Ir2La2I (No. 194) by DFT (PBE) → lattice constant a 4.368 Å, lattice constant c 17.74 Å
Fe2MoB4 (No. 71), (001) surface plane, 12.5 Å thick film by DFT (r2SCAN) (remark: doubtful) → work function 4.34 eV
AlScN2 (No. 160) by hybrid DFT (HSE06) → calculated smallest direct gap 4.372 eV
Cd4SSe3 (No. 8), Bi(Se) center (site 1 of 3), 1 out of 12 by DFT (r2SCAN) (remark: doubtful: the moment doesn't fit the electron count, so bands are partly filled on this k-mesh) → net spin moment of the cell 0.778 μB, largest spin moment on one atom 0.182 μB
Al2YInN4 (No. 111), C(N) center, doped with 12.5% carbon by PBE0@PBE → calculated widest gap near the Fermi level 2.588 eV, calculated gap between filled and empty levels 2.588 eV, net spin moment of the cell 1 μB, largest spin moment on one atom 0.229 μB
Ti2HfCN2 (P3m1), neutral Ti vacancy (next to 3 C and 3 N), 24-atom cell by DFT (PBEsol) → density of states within about 0.4 eV of the Fermi level 0.251 states/eV per atom
Ge5Si3 (No. 156), Vac(Ge)^0 center (site 1 of 5), 32-atom simulation cell, Ge-rich chemical potentials by DFT (PBE) (remark: doubtful: it includes the strain energy of another functional's geometry) → defect formation energy 1.74 eV
MnTi3O8 (No. 186) by DFT (PBE) → calculated widest gap near the Fermi level 1.804 eV, calculated gap between filled and empty levels 1.804 eV
CdZnSn2O6 (R3), In substituting for Sn (site 1 of 2), 1 in 8 by AM05 (remark: doubtful) → net spin moment of the cell 0.001 μB, largest spin moment on one atom 0.000 μB
Al5Mg (No. 10) by DFT (LDA) → density of states within about 0.4 eV of the Fermi level 0.388 states/eV per atom
GeSiO4 (No. 109), (110) surface plane, 8.6 Å thick film by MACE-MPA-0 (machine-learned potential) → surface energy 0.93 J/m²
CdMg (No. 51), (110) surface plane, 6.9 Å thick film by DFT (r2SCAN) → calculated band gap 0.00 eV
Ru2Cl3Br3 (No. 6) by DFT (PBE) (remark: doubtful) → density of states within about 0.4 eV of the Fermi level 0.584 states/eV per atom
Ga8Se5Te3, sheet by HSE06@PBE (remark: doubtful) → ionization potential 5.89 eV
ZrHf2Y (No. 25) by DFT (r2SCAN) → density of states within about 0.4 eV of the Fermi level 0.883 states/eV per atom
ferroelectric LiNbO3 (R3c), Mn substituting for Li, 1 in 8 by DFT (PBE) → lattice constant a 5.210 Å, lattice constant c 14.02 Å, mean distance from the doped site to its 6 nearest neighbours 2.186 Å, change in volume per atom 1.048 %
InSb (No. 59), (010) surface plane, 6.0 Å thick film by DFT (PBE) → work function 4.41 eV [experiment: InSb (zinc blende, F-43m): work function = 4.77 eV]
CuCrS2 (R3m), Ni substituting for Cr, 1 in 7 by DFT (r2SCAN) → lattice constant a 3.514 Å, lattice constant c 18.24 Å, mean distance from the doped site to its 7 nearest neighbours 2.472 Å, change in volume per atom -0.511 %
Li3Tl2KI3Br3 (No. 8) by DFT (PBE) (remark: doubtful: it includes the strain energy of another functional's geometry) → energy of mixing from TlLiIBr and KLiIBr in the R3m structure -1.170 meV/atom
NbN (P-3m1), O substituting for N, 1 in 18 by DFT (PBEsol) → substitution energy -1.45 eV
Cd5S3Se2 (R3m), (11-20) surface, 4.2 Å film by DFT (PBEsol) → ionization potential 5.85 eV
Al6Se5S, sheet by PW91 → calculated band gap 2.08 eV
zincblende CdO, (110) surface plane, 9.0 Å thick film by DFT (PBEsol) → surface energy 0.82 J/m² [experiment: CdO (Fm-3m): mean surface energy = 0.5 J/m² (rough surface enthalpy from heat of dissolution of powder, heat of solution calorimetry)]
HfSn, (11-20) film, about 8 Å thick, with Be for the outermost Hf by DFT (LDA) → calculated band gap 0.00 eV